We ran HSE06 on a-HfO2/a-In2O3 interface with a nearby oxygen vacancy (at a depth of 6.5 Å in amorphous In2O3 from interface 2, 4-fold coordinated by In) (remark: one site in one model; one charge is only metastable; the glass itself may hold the carrier; not converged with the cell's size; a lower structure may be missing; this method missed its lab check; includes rebonding) and found that its vertical level above valence band of amorphous In2O3 (charge +1 to +2) is 1.28 eV, its relaxation energy after the vertical transition (charge +1 to +2) is 1.58 eV and its mass-weighted displacement ΔQ between the charge states (+2/+1) is 23.2 amu^½ Å.